Computed values

| formula | case | method | remark | result |
|---|---|---|---|---|
| Mo(110)/monoclinic HfO₂(010)/Mo(110) heterostructure with 5.6 added O atoms per nm² and Sr replacing one Hf atom | interface 1, 2.9 Å from the electrode's outermost plane, site with 7 O neighbours, 9.4×10¹³ per cm² | LAK | one site in one model | number of electrons transferred from the defect to the electrode (Bader) -0.90; qB(Sr), the net Bader charge 1.57 e |
| C on O's site in a stack of amorphous HfO2 between TiN(001) electrodes | 2.3 Å from the electrode's outer plane at interface 1, at a site bonded to 2 Hf + 1 Ti, 8.6×10¹³ per cm² | HSE06 | one site in one model; includes another atom's leaving its site | number of electrons transferred from the defect to the electrode (Bader) -0.83; qB(C), the net Bader charge -1.91 e |